Calculated properties

1. Cu3Ni3Sb2 (Fmmm): LDA density of states within about 0.4 eV of the Fermi energy 0.617 states/eV per atom
2. ScZnIn (P31m, #157): optPBE-vdW density of states within about 0.4 eV of the Fermi energy 0.652 states/eV per atom
3. NiCu7 (P2/m), neutral Cu vacancy (site 4 of 5), 32-atom cell: PBEsol density of states within about 0.4 eV of the Fermi energy 0.473 states/eV per atom
4. PdAu$_{2}$Al$_{6}$ (C2/m, #12): r²SCAN density of states within about 0.4 eV of the Fermi energy 0.315 states/eV per atom
5. LaYAlGa (I-4m2, #119): revTPSS density of states within about 0.4 eV of the Fermi energy 0.502 states/eV per atom
6. La$_{6}$IrCoPt$_{2}$ (R3, #146): AM05 density of states within about 0.4 eV of the Fermi energy 0.777 states/eV per atom
7. RuFeIr$_{6}$ (P4/mmm, #123), Ni replacing Fe (Ni$_\text{Fe}$), 1 of 4 replaced: r²SCAN (remark: doubtful) density of states within about 0.4 eV of the Fermi energy 0.843 states/eV per atom, spin polarisation in the vicinity of the Fermi level 0.06 %, total spin moment per cell 5.967 Bohr magnetons, highest spin magnetic moment among all atomic sites 3.357 Bohr magnetons
8. CaRuPtSi$_{2}$ (I-4m2, #119), Ga replacing Si (Ga$_\text{Si}$), 1 of 10 replaced: optB88-vdW density of states within about 0.4 eV of the Fermi energy 0.358 states/eV per atom
9. ZrInSn (Cmcm, #63), neutral In vacancy (V$_\text{In}$), 36-atom supercell: GAM density of states within about 0.4 eV of the Fermi energy 0.515 states/eV per atom
10. Sc2RhZn (Fm-3m): optB88-vdW density of states within about 0.4 eV of the Fermi energy 0.659 states/eV per atom
11. Mg$_{4}$IrPdIn$_{2}$ (P-6m2, #187), neutral Ir vacancy (V$_\text{Ir}$), 32-atom supercell: r²SCAN density of states within about 0.4 eV of the Fermi energy 0.399 states/eV per atom
12. Pt$_{2}$NiCuAl$_{6}$ (P3m1, #156), neutral Al vacancy (V$_\text{Al}$) (next to 3 Ni and 3 Pt), 30-atom supercell: HSE03 density of states within about 0.4 eV of the Fermi energy 0.221 states/eV per atom
13. Hf$_{5}$MoN$_{6}$ (P-6m2, #187), neutral Hf vacancy (V$_\text{Hf}$) (site 3 of 3), 48-atom supercell: optB88-vdW density of states within about 0.4 eV of the Fermi energy 0.354 states/eV per atom
14. Mg$_{2}$RhNiSb$_{2}$ (C2/c, #15), Si replacing Sb (Si$_\text{Sb}$), 1 of 8 replaced: HISS density of states within about 0.4 eV of the Fermi energy 0.305 states/eV per atom
15. BaPt$_{4}$In$_{6}$ (P-6m2, #187): SOGGA density of states within about 0.4 eV of the Fermi energy 0.367 states/eV per atom
16. Ti$_{5}$Rh$_{3}$ (P6$_{3}$/mcm, #193): PBEsol density of states within about 0.4 eV of the Fermi energy 1.165 states/eV per atom